Simulation summary

C5H6FN3O3 (P21/m)
functional: r²SCAN+rVV10
shear modulus: 7.4 GPa
Young's modulus: 19.7 GPa
Poisson ratio: 0.32
density: 1.75 g/cm³
hydrostatic bulk modulus: 14.7 GPa
universal anisotropy index: 19

Na3BiCd2O6 (#12)
functional: r2SCAN meta-GGA
mean Bader charge (Na): 0.87 e
mean Bader charge (Bi): 2.49 e
mean Bader charge (Cd): 1.24 e
mean Bader charge (O): -1.26 e

Ti4WCo5 (#123)
functional: r2SCAN meta-GGA
magnetisation: 0.54 T
spin polarisation at Fermi level: 58 %

Pb3Fe2(PO4)4 (#14)
functional: r²SCAN+U
shear modulus: 40.2 GPa
Young's modulus: 104 GPa
Poisson ratio: 0.29
density: 5.39 g/cm³
hydrostatic bulk modulus: 81.9 GPa
universal anisotropy index: 0.48